First-principles data

HSE06 (partly with r²SCAN force constants) + T-matrix run on 3C-SiC in F-43m, Cd on C's site, charge +4 (remark: not checked against measurements; the defect's scattering is probably a little low; a weak resonance can come from the cell's size; from a small supercell, whose images affect the defect strongly; rough, as an atom is too loosely held to be harmonic) finished: resonance frequency for phonon scattering = 1.3 THz
HSE06 (partly with r²SCAN force constants) + T-matrix run on aluminium nitride (AlN), La_Al center, neutral (remark: not checked against measurements; from a small supercell, whose images affect the defect strongly) finished: resonance frequency for phonon scattering = 2.7 THz
HSE06 (partly with r²SCAN force constants) + T-matrix run on cubic diamond (carbon), Ir_C center, charge +1 (remark: not checked against measurements; from a small supercell, whose images affect the defect strongly) finished: resonance frequency for phonon scattering = 4.9 THz
r²SCAN + T-matrix run on indium monoarsenide (InAs), B_As center, charge -2 (remark: not checked against measurements; the defect's scattering is probably a little low; a weak resonance can come from the cell's size; the host's gap nearly or wholly closes in this functional) finished: resonance frequency for phonon scattering = 2.4 THz
PBEsol (partly with r²SCAN force constants) + T-matrix run on beta-trisilicon tetranitride, vacancy on the Si sublattice, charge -4 (remark: not checked against measurements; the defect's scattering is probably a little low; a weak resonance can come from the cell's size; this method makes the pure crystal's conductivity far too high; a lower structure may have been missed; this charge state may not be the stable one) finished: resonance frequency for phonon scattering = 4.7 THz
PBEsol (partly with r²SCAN force constants) + T-matrix run on zinc-blende BP in F-43m, W on B's site, charge -1 (remark: not checked against measurements; from a small supercell, whose images affect the defect strongly) finished: resonance frequency for phonon scattering = 2.9 THz
HSE06 (partly with r²SCAN force constants) + T-matrix run on elemental silicon (Si), Ir_Si center, charge +1 (remark: not checked against measurements; from a small supercell, whose images affect the defect strongly) finished: resonance frequency for phonon scattering = 2.2 THz
r²SCAN + T-matrix run on zinc-blende Ge₀.₅Si₀.₅, Er_Si center, ordered model, charge -1, Er relaxed off the site (remark: not checked against measurements; the real, disordered material conducts heat much less well; rough, as an atom is too loosely held to be harmonic) finished: resonance frequency for phonon scattering = 0.93 THz
HSE06 (partly with r²SCAN force constants) + T-matrix run on B3 aluminum monophosphide, vacancy on the P sublattice, charge +1 (remark: not checked against measurements; the defect's scattering is probably a little low; a weak resonance can come from the cell's size; a lower structure may have been missed; this charge state may not be the stable one; rough, as an atom is too loosely held to be harmonic) finished: resonance frequency for phonon scattering = 1.7 THz
HSE06 (partly with r²SCAN force constants) + T-matrix run on magnesium monoxide (MgO), Ga_Mg center, charge +1 (remark: not checked against measurements; the defect's scattering is probably a little low; a weak resonance can come from the cell's size) finished: resonance frequency for phonon scattering = 5.5 THz
PBEsol (partly with r²SCAN force constants) + T-matrix run on germanium (Ge), Pt_Ge center, neutral (remark: not checked against measurements; rough, as its electronic state depends on the k-points; the host's gap nearly or wholly closes in this functional; rough, as an atom is too loosely held to be harmonic; the force constants are rough) finished: resonance frequency for phonon scattering = 0.61 THz
PBEsol (partly with r²SCAN force constants) + T-matrix run on alpha-Al2O3 in R-3c, Nb on Al's site, charge +2 (remark: not checked against measurements; the defect's scattering is probably a little low; a weak resonance can come from the cell's size) finished: resonance frequency for phonon scattering = 4.2 THz
r²SCAN + T-matrix run on zinc-blende boron nitride, F_N center, charge +2 (remark: not checked against measurements; the defect's scattering is probably a little low; a weak resonance can come from the cell's size) finished: resonance frequency for phonon scattering = 6.6 THz
HSE06 (partly with r²SCAN force constants) + T-matrix run on cubic boron monoarsenide in F-43m, Co_B center, charge -1, 3 unpaired electrons (remark: not checked against measurements; leaves out scattering by the defect's spin or reorientation; from a small supercell, whose images affect the defect strongly) finished: resonance frequency for phonon scattering = 3.7 THz
PBEsol (partly with r²SCAN force constants) + T-matrix run on wurtzite beryllium monoxide in P6₃mc, Cl_O center, charge +1 (remark: not checked against measurements; the defect's scattering is probably a little low; a weak resonance can come from the cell's size) finished: resonance frequency for phonon scattering = 7.2 THz
HSE06 (partly with r²SCAN force constants) + T-matrix run on zinc-blende InP in F-43m, Pt on In's site, charge -1 (remark: not checked against measurements; the defect's scattering is probably a little low; a weak resonance can come from the cell's size; rough, as its electronic state depends on the k-points; the force constants are rough) finished: resonance frequency for phonon scattering = 1.3 THz